{"formula": "Y2PtCuAl4", "sg": "Amm2, no. 38", "xc": "r2SCAN meta-GGA", "remark": "metallic, and in good metals electrons carry most of the heat", "Wiedemann–Franz estimate of κ_e at T = 300 K [W/(m K)]": 34, "ratio of bulk to shear moduli (K/G)": 1.55, "longitudinal elastic wave velocity (v_l) [km s⁻¹]": 5.50, "transverse speed of sound [km s⁻¹]": 3.24, "mean sound velocity v_m [km s⁻¹]": 3.59, "θ_D [K]": 404, "theoretical minimum κ_L [W/(m K)]": 0.95}
{"formula": "GdCu2O4", "sg": "C2/c, no. 15", "xc": "r2SCAN meta-GGA", "number of 2p electrons per oxygen atom in filled states": 5.0, "centre of gravity of the occupied O 2p states with respect to the top of the valence band [eV]": -3.47}